Calculated properties

Within SevenNet-0 (machine-learned potential), BaH12Sn2Sr [R-3m] is found to have a Hill shear modulus of 12.67 GPa, a VRH Young's modulus of 33.65 GPa, a C11 of 58.18 GPa, a C12 of 27.24 GPa, a C13 of 12.04 GPa and a C33 of 75.42 GPa.
Within MACE-MPA-0 (machine-learned potential), Ti2Co4GaAl [P4/mmm] is found to have a Hill shear modulus of 70.67 GPa, a VRH Young's modulus of 186.7 GPa, a C11 of 278.3 GPa, a C12 of 100.5 GPa, a C13 of 154.6 GPa and a C33 of 196.1 GPa.